Calculated properties

We ran r2SCAN meta-GGA on Ir1 O4 Ti1 in Pc, No. 7 and found that its maximum on-site magnetic moment is 0.26 Bohr magnetons, its μ_0M_s is 0.00 T and its magnetic energy difference ΔE = E_other − E_FM (lowest-energy other order) is -18 meV per magnetic atom.